Computed values

K2BeTe2 (No. 72) | r²SCAN+rVV10 | density: 3.52 g/cm³ | energy above competing phases: -59 meV/atom | cohesive energy: 3.11 eV/atom
LiSbO3 (R3c) | r²SCAN with spin-orbit coupling | spin splitting at the valence edge in r2SCAN: 1 meV | spin splitting at the conduction edge in r2SCAN: 0.000 meV | Rashba coefficient of the conduction edge in r2SCAN: 0.01 eV Å | valley splitting of the valence edge in r2SCAN: 1 meV
ThZn2 (P63/mmc) | r²SCAN | density: 9.32 g/cm³ | cohesive energy: 3.28 eV/atom | states at Fermi level: 0.464 per eV per atom
LaSBr (P-62m) | r²SCAN | calculated band gap: 1.93 eV
HoCuPF (No. 129), species: O2 | r²SCAN | energy given off on taking up O2: 9.21 eV per molecule | mass that the first step takes up as O2: 1.4 %
Cs2BiInBr6 (No. 148) | r²SCAN+rVV10 | density-of-states mass of the electrons: 0.74 mₑ | electron mass in the lightest direction: 0.39 mₑ | electron mass in the heaviest direction: 0.43 mₑ | electrons' distance to the next band at their edge: 0.03 eV | density-of-states mass of the holes: 0.12 mₑ | hole mass in the lightest direction: 0.12 mₑ
Ba2YAsO6 (Fm-3m) | HSE06 | calculated least direct gap: 5.42 eV
RbOsReO8 (No. 82) | r²SCAN | energy of formation: -1.55 eV per atom
Ba2BiTaO6 (C2/m) | r²SCAN | density-of-states mass of the electrons: 0.60 mₑ | electron mass in the lightest direction: 0.42 mₑ | electron mass in the heaviest direction: 1.09 mₑ | electrons' distance to the next band at their edge: 0.35 eV | density-of-states mass of the holes: 0.84 mₑ | hole mass in the lightest direction: 0.41 mₑ
SnMoO4 (No. 198) | r²SCAN+rVV10 | net moment: 0.00 μB per atom
Y2Tl2C (P-3m1) | r²SCAN+rVV10, from the Fermi surface | mean plasma frequency: 4.14 eV
Ni2SbTe2 (No. 194) | r²SCAN+rVV10, from the optical spectrum | plasma energy of the free electrons: 3.65 eV
Cs2RbBeI5 (I4/mcm) | r²SCAN+rVV10 | calculated least direct gap: 4.53 eV
NaBiSn2Te4 (No. 10) | r²SCAN+rVV10 | density: 6.44 g/cm³ | energy above competing phases: 31 meV/atom | cohesive energy: 3.01 eV/atom | states at Fermi level: 0.07 per eV per atom
La2O2Te (I4/mmm) | DD-r²SCANH with spin-orbit coupling | calculated band gap: 3.08 eV
K2BrClF2 (No. 63), gap: HSE06, wavelength: 532, thickness: 500 | r²SCAN+rVV10 with independent particles and HSE06's gap, at long wavelengths | long-wave refractive index by independent particles: 1.56 | long-wave birefringence by independent particles: 0.486